DFT results

[r²SCAN+rVV10] Be3Cd4MgTe8 [#81]: density = 5.40 g/cm^3, signed distance to the hull of all other phases (positive above) = 25 meV per atom, cohesive energy of the solid = 2.96 eV per atom
[r²SCAN+rVV10] Al6AsP5 [#157]: density = 2.60 g/cm^3, signed distance to the hull of all other phases (positive above) = 7 meV per atom, cohesive energy of the solid = 4.31 eV per atom
[r²SCAN] ScHf2N [R-3m]: density = 10.19 g/cm^3, signed distance to the hull of all other phases (positive above) = 24 meV per atom, cohesive energy of the solid = 6.46 eV per atom, Fermi-level density of states = 0.35 per eV per atom
[r²SCANh] ReW7Lu15PbO48 [#1]: density = 9.75 g/cm^3, signed distance to the hull of all other phases (positive above) = 22 meV per atom
[r²SCAN+U] MoCu2O6 [#136], spin-restricted: density = 5.73 g/cm^3, Fermi-level density of states = 0.144 per eV per atom
[r²SCAN] ZnYAsO [#166]: density = 5.85 g/cm^3, signed distance to the hull of all other phases (positive above) = 10 meV per atom, cohesive energy of the solid = 4.85 eV per atom
[r²SCAN+rVV10] Hg11Te13 [#111], spin-restricted: density = 7.49 g/cm^3, cohesive energy of the solid = 1.75 eV per atom, Fermi-level density of states = 0.375 per eV per atom
[r²SCAN+rVV10] NiMgP2S6 [#4]: density = 2.85 g/cm^3, signed distance to the hull of all other phases (positive above) = 8 meV per atom, cohesive energy of the solid = 3.89 eV per atom
[r²SCAN] SnMgY [#139]: density = 5.02 g/cm^3, signed distance to the hull of all other phases (positive above) = -66 meV per atom, cohesive energy of the solid = 3.71 eV per atom, Fermi-level density of states = 0.33 per eV per atom
[r²SCAN+U] Fe5CuO9 [#2]: density = 5.38 g/cm^3, signed distance to the hull of all other phases (positive above) = 15 meV per atom
[r²SCAN+rVV10] GeSb6Te4 [#166], spin-restricted: density = 6.44 g/cm^3, cohesive energy of the solid = 2.86 eV per atom, Fermi-level density of states = 0.04 per eV per atom
[r²SCAN] In2Na5SbTe4S4 [#3]: density = 3.87 g/cm^3, signed distance to the hull of all other phases (positive above) = 101 meV per atom, cohesive energy of the solid = 2.91 eV per atom
[r²SCAN] HfCuGa [F-43m]: density = 10.01 g/cm^3, signed distance to the hull of all other phases (positive above) = 94 meV per atom, cohesive energy of the solid = 4.74 eV per atom, Fermi-level density of states = 0.04 per eV per atom
[r²SCAN] MgRbAs [#129]: density = 3.57 g/cm^3, signed distance to the hull of all other phases (positive above) = -116 meV per atom, cohesive energy of the solid = 2.60 eV per atom
[r²SCAN+rVV10] V7Li2Si4S16 [#1]: density = 3.14 g/cm^3, signed distance to the hull of all other phases (positive above) = 30 meV per atom
[r²SCAN] Al4Ba3Sb2Si4O22 [#147]: density = 3.91 g/cm^3, signed distance to the hull of all other phases (positive above) = 2 meV per atom, cohesive energy of the solid = 6.02 eV per atom
[r²SCAN] RuTeSe [#61]: density = 8.36 g/cm^3, signed distance to the hull of all other phases (positive above) = 43 meV per atom, cohesive energy of the solid = 4.12 eV per atom
[r²SCAN+rVV10] NiRb2Te2 [#12]: density = 4.91 g/cm^3, signed distance to the hull of all other phases (positive above) = 36 meV per atom, cohesive energy of the solid = 3.09 eV per atom
[HSE06] Sn23Ga2Sr7O32 [#1]: density = 5.38 g/cm^3
[r²SCAN+rVV10] CuK2Fr3Sb2 [#166]: density = 5.40 g/cm^3, signed distance to the hull of all other phases (positive above) = 0 meV per atom
[r²SCAN] ZrAgRbS3 [#63]: density = 4.35 g/cm^3, signed distance to the hull of all other phases (positive above) = 37 meV per atom, cohesive energy of the solid = 4.38 eV per atom
[r²SCAN] ZrBaP2 [#59]: density = 4.27 g/cm^3, signed distance to the hull of all other phases (positive above) = 36 meV per atom, cohesive energy of the solid = 4.98 eV per atom, Fermi-level density of states = 0.03 per eV per atom
[r²SCAN] Hg2Zr2Hf2C3 [#164]: density = 11.27 g/cm^3, signed distance to the hull of all other phases (positive above) = 22 meV per atom, cohesive energy of the solid = 6.13 eV per atom, Fermi-level density of states = 0.30 per eV per atom
[r²SCAN+rVV10] PdAgBi [P63/mmc]: density = 11.82 g/cm^3, cohesive energy of the solid = 3.47 eV per atom, Fermi-level density of states = 0.323 per eV per atom
[r²SCAN+rVV10] WCu2Te4 [#112]: density = 6.99 g/cm^3, signed distance to the hull of all other phases (positive above) = 46 meV per atom, cohesive energy of the solid = 3.85 eV per atom
[r²SCAN] scheelite WCaO4: density = 6.14 g/cm^3, signed distance to the hull of all other phases (positive above) = -135 meV per atom, cohesive energy of the solid = 6.44 eV per atom; vs experimental value: density = 6 g/cm³ (scheelite, specific gravity of mineral)
[r²SCAN] Mg3SeS2 [#71]: density = 3.24 g/cm^3, signed distance to the hull of all other phases (positive above) = 16 meV per atom, cohesive energy of the solid = 3.85 eV per atom
[r²SCAN] Zr2Si2TeSe [#99]: density = 5.85 g/cm^3, signed distance to the hull of all other phases (positive above) = 9 meV per atom, cohesive energy of the solid = 5.29 eV per atom, Fermi-level density of states = 0.15 per eV per atom
[r²SCAN] Ca2C3H3IBr3 [#147]: density = 3.08 g/cm^3, signed distance to the hull of all other phases (positive above) = 29 meV per atom, cohesive energy of the solid = 4.42 eV per atom
[r²SCAN+rVV10] ThTl2F6 [#189]: density = 8.15 g/cm^3, signed distance to the hull of all other phases (positive above) = 3 meV per atom, cohesive energy of the solid = 5.16 eV per atom
[r²SCAN+rVV10] InPt2Cs2 [#164]: density = 6.00 g/cm^3, signed distance to the hull of all other phases (positive above) = 4 meV per atom, cohesive energy of the solid = 3.60 eV per atom, Fermi-level density of states = 0.47 per eV per atom
[r²SCAN+rVV10] Ga3InSb3As [#186]: density = 5.60 g/cm^3, signed distance to the hull of all other phases (positive above) = 53 meV per atom, cohesive energy of the solid = 3.11 eV per atom